With HSE06, we obtain for Pt_Ga in ZnGaInO4 in P2/m (ordered cation sublattice, most stable configuration taken separately for each charge state) (remark: not checked against measurements) a lowest principal value of the elastic dipole tensor for q = +1, EF = E_VBM (positive = expansive) of 1.8 eV, an intermediate principal double-force moment of the defect (elastic dipole, positive = expansive), charge +1, Fermi level at the top of the valence band of 8.9 eV and a highest elastic dipole principal value for the defect with charge +1, Fermi level at the top of the valence band (expansion positive) of 11.6 eV.
With r2SCAN, we obtain for interstitial N at the Σ5 (310)[001] symmetric tilt grain boundary in CsCl-type RuAl (3.55 solute atoms per nm²) a shortest nitrogen-aluminum distance of 1.82 Å, a shortest nitrogen-ruthenium distance of 2.12 Å, a Q_Bader of solute N of -2.08 e and a change in grain boundary normal expansion with respect to the clean boundary of 0.12 Å.
With DD-r²SCAN, we obtain for Hf_Al in alpha-Al2O3 (net magnetization 1 μB (q = 0), 0 μB (q = -1)) (remark: a lower electronic state was found; such values missed their lab check) a vertical defect-to-conduction-band transition energy, initial charge -1 of 4.01 eV and a vertical transition energy for radiative hole capture, initial charge state -1 of 6.14 eV.
Calculations on a ferroelectric Pca2_1 Hf0.5Zr0.5O2(001) film sandwiched between W(110) electrodes under short-circuit conditions (single-domain ordered alloy film of 8 cation planes at a biaxial strain of +1%, atomically sharp contacts to bcc tungsten strained to match it, polarization with respect to the cubic fluorite phase) with RPBE on r²SCAN+rVV10 geometries (remark: not checked against measurements) yield an out-of-plane electric field in the film (negative when opposite to the polarization) of 1.6 MV/cm.
Calculations on the reaction Mo(C6H6)2 → C12H11Mo* + H* (by C-H scission, on the surface's metal atoms) at a full inhibitor layer of aniline (bound by aniline → C6H6N* + ½ H2; 4.5 per nm²) on clean (100) surface of TiN (surface cell area 1.78 nm²) with r²SCAN+rVV10 (remark: not checked against measurements; a spectator ligand has slipped on or left its metal) yield an ETS − EIS, with the adsorbed state as initial state (IS) of 4.18 eV.
With one-shot HSE06 on r²SCAN+rVV10 orbitals and geometries, we obtain for a free-standing (110) film of 12 cation layers cut from anatase (I41/amd) TiO2 (bare) (remark: not checked against measurements; one-shot gaps come out too wide in this compound; the k-mesh can miss a band edge) an electron affinity averaged over both surfaces of 3.71 eV and a theoretical band-gap energy (counting any surface states) of 4.26 eV.
Calculations on the reactant complex of the gas-phase protolysis Ir(EtCp)(cod) + HI → Ir(cod)I + EtCpH (singlet; EtCpH: 1-ethylcyclopentadiene, cod: 1,5-cyclooctadiene) with PW6B95-D3(BJ)//ωB97X-D3(BJ) (remark: not checked against measurements) yield an enthalpy change from the free reactants at 298 K of -29.5 kJ/mol.
Calculations on the reaction CO* → C* + O* on Mo/Si-terminated tetragonal MoSi2(110) with optB88-vdW//rev-vdW-DF2 (remark: not checked against measurements) yield a reaction energy relative to isolated adsorbed species, without coadsorbate interactions of -0.36 eV.
With r²SCAN+rVV10//rev-vdW-DF2, we obtain for the surface reaction CH3CH2CH2CH3_ads → CH3CH2CH2CH2_ads + H_ads on NiAl(110), Al/Ni termination (remark: not checked against measurements) a reaction energy relative to isolated adsorbed species, without coadsorbate interactions of 0.57 eV.
Calculations on N on O's site in amorphous In-Ga-Zn oxide (In:Ga:Zn = 3:1:1) (at an O site originally bonded to Zn at 1.96 Å, Zn at 2.06 Å, In at 2.08 Å, Zn at 2.14 Å, Fermi level at the conduction band minimum, against ½N2 and ½O2) with HISS (remark: a learned potential made the glass; not checked against measurements, and a related check on crystals missed; one site in one model) yield a charged-state formation energy (q = +1) of 5.37 eV and a charged-state formation energy (q = -1) of 4.00 eV.
With LAK on r²SCAN geometries, we obtain for an O atom (bonded to 1 In and 3 Zn; 2.93 Å from the defect) (the lower in coupling of 2 such) at an O vacancy holding one H (charge -1; as H on metal; the missing O was bonded to 1 In and 3 Zn; nearest metals In at 1.9 Å, Zn at 1.9 Å, Zn at 2.3 Å, Zn at 2.4 Å and Zn at 3.6 Å) in a-InZnO (In:Zn = 1:2) (remark: such values missed their lab check; a learned potential made the glass; it may ionize in a larger cell; metals trap two of the electrons, and in HSE06 such forms are almost never as stable as charge +1) a ¹⁷O quadrupole coupling constant (C_Q) of -2.46 MHz.
With a collision-limit estimate on r²SCAN-D4//PBE0-D3(BJ), we obtain for the gas-phase reaction Zn(OSiMe3)2 → Zn(OSiMe3) + OSiMe3 (remark: not checked against measurements) a log10(k∞,max/s⁻¹) at 200 °C of -26.0, a log10(k∞,max/s⁻¹) at 300 °C of -18.1 and a log10(k∞,max/s⁻¹) at 400 °C of -12.5.
Calculations on the reaction AlH2(iPr-amd)* → AlH2* + iPr-amd* on Cu(111) (iPr-amd: N,N'-diisopropylacetamidinate) with r²SCAN+rVV10//rev-vdW-DF2 (remark: the same calculation in rev-vdW-DF2 missed its lab check; only an estimate, as no saddle converged) yield an activation barrier relative to the adsorbed reactant of 1.82 eV and a TS energy vs. gas-phase reactant of -0.46 eV.
With ωB97M-V//ωB97X-D3(BJ), we obtain for the product complex of the gas-phase reaction WF6 + Si(OOH)(OSiH3)3 → W(OOSi(OSiH3)3)F5 + HF (singlet; second reactant: a molecular model of a hydroperoxide; surface modeled: silica) (remark: not checked against measurements) an enthalpy change from the free reactants at 298 K of -8.5 kJ/mol.
Calculations on the band of the O-H stretch of hydrogen-bonded OH2 bonded to Ga (the 3rd highest in wavenumber of 5 such; one mode per cell) on GaN(0001) with three OH and one H2O per four surface Ga atoms (one adsorbate on each) (1.0 nm² surface cell) with r²SCAN+rVV10 (remark: not checked against measurements; the slab has an unscreened polarization field) yield an IR intensity per cell with the field normal to the surface of 2.2 km/mol.
With PBE0-D3(BJ)//ωB97X-D3(BJ), we obtain for the gas-phase insertion AlF3 + SiCl2 → Al(SiCl2F)F2 an enthalpy of reaction at 298 K of -121.7 kJ/mol.
With CCSD(T)//ωB97M-V, we obtain for the gas-phase reaction Pb(OEt)4 → Pb(OH)(OEt)3 + C2H4 (remark: not checked against measurements) a one-step enthalpy of the transition state relative to the reactants at 298 K of 239.8 kJ/mol.
Calculations on a rutile cell of 8 TiO2 formula units with 2 Ti replaced with Sc and 1 O atom removed ((101) film commensurately strained to a RuO2 substrate, minimum-energy configuration among those examined, P1, ideal rutile crystal axes, single domain, 0 K, all strains held constant) with r²SCAN+rVV10 with PBEsol's Born charges and ε∞ (remark: this method missed its lab check; undoped rutile TiO2 comes out much too soft) yield a minimum principal static relative permittivity of 22.6, an intermediate principal static dielectric constant of 38.4 and a maximum static dielectric eigenvalue ε_max of 49.2.
With rev-vdW-DF2//r²SCAN+rVV10, we obtain for the etch step (*Si)SiF3 + HCl(g) → *SiH + SiClF3(g) (HCl breaking the last Si-Si back bond; once the site has reacted with 2 F2) on Si(111) surface with each topmost Si atom bonded to one F atom (cell area 1.15 nm²) (remark: not checked against measurements; an adsorbed atom starts beneath the surface; may include the relief of strain in an etched pit; other bonds change too) a reaction energy from separated reactants to adsorbed products of -1.07 eV.
With HISS, we obtain for O at an interstitial site in amorphous In-Ga-Zn oxide (In:Ga:Zn = 2:3:1 at. ratio) (site whose relaxed q = 0 state is a peroxy group, bonds in Å: first O to In 2.13 and 2.19, second O to Ga 2.00 and Zn 2.01) (remark: a learned potential made the glass; not checked against measurements, and a related check on crystals missed; one site in one model) a trap depth Ec − Et (2-/0) of 1.20 eV and a trap level Et − Ev (2-/0) of 2.42 eV.
Calculations on the reaction MoO(OH)I2* + H* → MoOI2* + H2O* on Mo(111) with rev-vdW-DF2 (remark: this method puts whole depositions too far uphill; a bond is so stretched that an adsorbate may be little more than its pieces) yield a reaction energy relative to isolated adsorbed species, without coadsorbate interactions of 1.17 eV.
With r²SCAN+rVV10//rev-vdW-DF2, we obtain for SiH3SiH2 adsorbed on Ru(0001) precovered with 1.9 acac per nm² (1.59 nm² cell, acac: acetylacetonate) (remark: the same calculation in rev-vdW-DF2 missed its lab check on clean surfaces; an adsorbate has partly split; an adsorbed state may be short-lived) a formation energy ΔEf with respect to gaseous SiH4 and H2 of -4.75 eV.
With DD-PBE0 on HSE06 geometries, we obtain for Au_i in alpha-quartz SiO2 in P3221 (charge 0, spin 1/2, about C1 symmetry, nucleus: Si with 4 O at 1.62 to 1.71 Å and 1 Au at 2.42 Å, 2.42 Å from the atom with the most spin) (remark: this charge is never the stable one; the isotropic part lacks core polarization) an isotropic part of the ²⁹Si hyperfine tensor of -60.8 MHz and an axial component b of the ²⁹Si hyperfine tensor (A∥ = a + 2b) of -8.69 MHz.
With harmonic transition-state theory on r²SCAN+rVV10//rev-vdW-DF2, we obtain for Ir(CH2CHCH2)2(CH2CCH2)(ads) → Ir(CH2CHCH2)2(ads) + CH2CCH2(ads) on Ir(211) (remark: the same calculation in rev-vdW-DF2 missed its lab check on barriers) a log₁₀ of the forward rate constant kf (s⁻¹) at 200 °C of 12.3, a log₁₀ of the forward rate constant kf (s⁻¹) at 300 °C of 12.4, a log₁₀ of the forward rate constant kf (s⁻¹) at 400 °C of 12.5 and a log10 of the reverse rate coefficient in s⁻¹ per surface site at 300 °C, for unit coverages of the reacting species of 7.5.
With HSE06 on r²SCAN geometries, we obtain for an O atom (bonded to 3 In and 1 Ga; 2.87 Å from the defect) at an O vacancy holding two H (charge 0; as two H on metals; the missing O was bonded to 4 In; nearest metals In at 1.9 Å, In at 2.4 Å, In at 2.6 Å, In at 3.5 Å and In at 3.6 Å) in amorphous In-Ga-Zn-O (In:Ga:Zn = 2:1:1) (remark: such values missed their lab check; a learned potential made the glass; includes a lasting rearrangement of the glass) a ¹⁷O quadrupole coupling constant (C_Q) of 4.05 MHz.
With transition-state theory on rev-vdW-DF2//r²SCAN+rVV10, we obtain for the etch step (*Ge)GeF3 + HCl(g) → *GeH + GeClF3(g) (HCl breaking the last Ge-Ge back bond; once the site has reacted with 2 HF) on H/Ge(100)-(2×1) with H-Ge-Ge-H dimers (cell area 1.28 nm²) (remark: r2SCAN+rVV10 missed its lab check on barriers; other bonds change too) a log10 of the forward rate per vacant site (s⁻¹) from the gas at a reactant partial pressure of 1 Torr and 25 °C of -18.3, a log10 of the forward rate per vacant site (s⁻¹) from the gas at a reactant partial pressure of 1 Torr and 250 °C of -9.3, a log10 of the forward rate per vacant site (s⁻¹) from the gas at a reactant partial pressure of 1 Torr and 600 °C of -4.4, a log10 of the rate constant in s⁻¹ for reaction from the adsorbed state at 25 °C of -13.0, a log10 of the rate constant in s⁻¹ for reaction from the adsorbed state at 250 °C of -2.4 and a log10 of the rate constant in s⁻¹ for reaction from the adsorbed state at 600 °C of 3.3.
Calculations on a Zn atom (bonded to 4 O; 3.64 Å from the defect) at an O vacancy (charge 0; the missing O was bonded to 2 In and 2 Zn; nearest metals In at 1.4 Å, Zn at 2.1 Å, In at 2.7 Å, Zn at 3.2 Å and Zn at 3.3 Å) in a-InZnO (In:Zn = 1:3) with r2SCAN (remark: such values missed their lab check; a learned potential made the glass; includes a lasting rearrangement of the glass) yield a QCC C_Q for Zn-67 of -24.8 MHz and a ηQ of 0.11.
Calculations on N_O in polar orthorhombic HfO2 in Pca21 (lowest formation energy configuration for each q) with r2SCAN (remark: not checked against measurements) yield a trap level Et − Ev (0/+) of 0.81 eV, a pressure coefficient of the (+1/0) charge transition level with respect to the valence band edge of -18 meV/GPa and a pressure coefficient of the energy separation from the (+1/0) level up to the CBM of 29 meV/GPa.
With r2SCAN, we obtain for an O atom (bonded to 4 Zn; 3.40 Å from the defect) at an O vacancy holding one H (charge +1; as H on metal; the missing O was bonded to 2 In and 2 Zn; nearest metals Zn at 1.8 Å, In at 2.1 Å, In at 2.5 Å, Zn at 2.6 Å and In at 3.1 Å) in amorphous In-Ga-Zn oxide (In:Ga:Zn = 3:1:2) (remark: not checked against measurements; a learned potential made the glass; without the cell's charged background, about 0.2 eV higher per unit of positive charge; with the core hole its sign may differ) an initial-state ΔBE(O 1s) vs. the O mean in the defect-free film of 0.34 eV and a change in the atom's initial-state O 1s binding energy on introducing the defect of -0.08 eV.
Calculations on S-for-Ge substitution in suspended single-layer GeS with puckered (phosphorene-like) structure with r²SCAN+rVV10+SOC (remark: the same atoms are lower as another defect; such values missed their lab check) yield a trap level Et − Ev (0/+) of -0.12 eV, a trap depth Ec − Et (0/+) of 2.08 eV and an ε(+1/0) − E_vac of -5.46 eV.
Calculations on perovskite BaTiO3 ((001) film at -1% biaxial strain, space group P4mm, pseudocubic axes a ≤ b, single domain at 0 K and fixed strain) with LDA (remark: the same calculation in r2SCAN+rVV10 missed its lab check; functionals give different space groups; the cell is polar, so this may be a frozen ferroelectric's response) yield a minimum principal static relative permittivity of 35.0, an intermediate principal static dielectric constant of 810 and a maximum static dielectric eigenvalue ε_max of 910.
Calculations on polar orthorhombic Hf0.5Zr0.5O2 (space group 29) with cation-site La at 6.25% and compensating O vacancies on 1.56% of the O sublattice (one Hf15Zr15La2O63 quasi-random supercell as a single-domain (111) film, equibiaxial strain of -3%, Voigt axes set with 1 on the long axis and 3 on the polarization vector counted from the fluorite structure) with r²SCAN+rVV10 (remark: not checked against measurements) yield a clamped-film piezoelectric coefficient d33,f along the film normal of -8.50 pm/V.